First-principles data

crystal, symmetry, case, functional, E_vac − E_VBM [eV]
InGa2AlO6, R-3, "(11-20) surface, 5.2 Å film", HSE, 8.13
Ga6PAs5, C2, "(100) surface, 17.9 Å film", PBEsol+D3(BJ), 4.97